Calculated properties

[PBEsol] Pt6RhCo3La2 (No. 12) (remark: not the ground state): Hill-averaged Poisson ratio = 0.317, polycrystalline longitudinal sound velocity = 4.362 km s⁻¹, transverse elastic wave velocity in the polycrystal = 2.257 km s⁻¹, Debye temperature (elastic) = 293.0 K
[r2SCAN] GaTi3 (No. 59), (100) surface, slab thickness = 6.9 Å: surface formation energy = 2.06 J m⁻²